compound	space group	system	method	remark	result	experiment
CuInO	Cmme	-	DFT (r2SCAN)	-	density of states within about 0.4 eV of the Fermi level 0.127 states/eV per atom	-
ZrHf3N2	Cc	-	DFT-LDA	-	density of states within about 0.4 eV of the Fermi level 0.472 states/eV per atom	-
CuAgAs2S2	Pmn21	+1% equibiaxial strain in (001), other strain components zero	PBE+D3(BJ)	-	density of states within about 0.4 eV of the Fermi level 0.098 states/eV per atom	-
Ni7Si4	P-6m2	+1% equibiaxial strain in (0001), other strain components zero	WC	-	density of states within about 0.4 eV of the Fermi level 0.494 states/eV per atom	-
W5TaN6	P-6m2	-	DFT (PBE)	-	density of states within about 0.4 eV of the Fermi level 0.478 states/eV per atom	-
InAuSb2	P3m1	-	DFT (PBEsol)	-	density of states within about 0.4 eV of the Fermi level 0.510 states/eV per atom	-
ReWO6	P4/mmm	-	DFT (PBE)	doubtful	density of states within about 0.4 eV of the Fermi level 0.167 states/eV per atom	-
Cu3In5Sn3Sb	Amm2	+1.6% uniaxial strain along [010], other dimensions held	revPBE+D3(BJ)	-	density of states within about 0.4 eV of the Fermi level 0.413 states/eV per atom	-
BiLa4Sb	Fmm2	-	DFT (PBEsol)	-	density of states within about 0.4 eV of the Fermi level 1.177 states/eV per atom	-
Bi2Y2SbCl	P3m1	-	r2SCAN+D3(BJ)	-	density of states within about 0.4 eV of the Fermi level 0.670 states/eV per atom	-
Ir3CuAl12	Pmm2	-	DFT (r2SCAN)	-	density of states within about 0.4 eV of the Fermi level 0.222 states/eV per atom	-
monoclinic Bi2Rh	-	+1.5% (001) biaxial strain	DFT-LDA	-	density of states within about 0.4 eV of the Fermi level 0.392 states/eV per atom	-
PtMnAs	P-62m	ferromagnetic	DFT (r2SCAN)	-	density of states within about 0.4 eV of the Fermi level 0.359 states/eV per atom; spin polarisation near the Fermi level 34.45 %; largest spin moment on one atom 4.001 μB	-
triiron tetraoxide (Fe3O4)	Fd-3m	-	TPSS	not the ground state	density of states within about 0.4 eV of the Fermi level 0.744 states/eV per atom; spin polarisation near the Fermi level -96.59 %; largest spin moment on one atom 3.492 μB	ordered moment 3.82 μB (single crystal, for Fe, 298 K, A (tetrahedral) site, 1.2% Ti, room temperature uncertain)
InFe2Sb	P-6m2	-	rSCAN	-	density of states within about 0.4 eV of the Fermi level 0.516 states/eV per atom; spin polarisation near the Fermi level -21.85 %; largest spin moment on one atom 2.583 μB	-
Pb3La5	P63/mcm	-	DFT (r2SCAN)	-	density of states within about 0.4 eV of the Fermi level 0.882 states/eV per atom	-